Simulation summary

amorphous InGaZnO4, O atom (bonded to 2 In and 1 Ga at 1.86 to 2.20 Å), defect-free, quenched sample 8 by r2SCAN meta-GGA (remark: such values missed their lab check; a learned potential made the glass) → NQCC C_Q for ¹⁷O 4.78 MHz, η (EFG) 0.30